Sr₃Mn₂IrO₉ (P-3m1) was studied in r²SCAN+U, where its log moment slope with log volume equals 1.19 and its hydrostatic bulk modulus equals 134 GPa.

Within r²SCAN, Ni4PdPt3 (P4mm) is found to have a log moment slope with log volume of 0.77 and a hydrostatic bulk modulus of 223 GPa.

Sc₄FeTe (C2/c) was studied in r²SCAN, where its log moment slope with log volume equals 0.15 and its hydrostatic bulk modulus equals 59.4 GPa.

Ti₃Co₂Zn (P4/mmm) was studied in r²SCAN, where its log moment slope with log volume equals 1.47 and its hydrostatic bulk modulus equals 145 GPa.